Computed values

A nanosheet of GaSe was studied in DFT-PBEsol (remark: without LO-TO splitting), where its highest Γ-point phonon frequency equals 306 cm⁻¹. Within DFT-PBEsol, LaAu (space group Cmcm) (-1% biaxial strain in the (001) plane) (remark: without LO-TO splitting) is found to have a highest Γ-point phonon frequency of 126 cm⁻¹. Within DFT-r2SCAN, Ga2AlAs2Sb (space group Imm2, #44) (remark: without LO-TO splitting) is found to have a highest Γ-point phonon frequency of 362 cm⁻¹. WNb (space group Pm-3m) (at 16 GPa) was studied in DFT-PBE (remark: without LO-TO splitting), where its highest Γ-point phonon frequency equals 252 cm⁻¹. δ1-MoN was studied in PET-OMat-S (machine-learned potential) (remark: without LO-TO splitting), where its highest Γ-point phonon frequency equals 428 cm⁻¹. PdNi6 (space group R-3, #148) was studied in MEAM (force field) (remark: without LO-TO splitting), where its highest Γ-point phonon frequency equals 275 cm⁻¹. ScBN2 (space group P4/mmm) was studied in PET-MAD-S 1.6 (machine-learned potential) (remark: without LO-TO splitting), where its highest Γ-point phonon frequency equals 701 cm⁻¹. Within MACE-MPA-0 (machine-learned potential), Pb2HfTiO6 (space group P4/mmm, #123) (remark: without LO-TO splitting) is found to have a highest Γ-point phonon frequency of 718 cm⁻¹.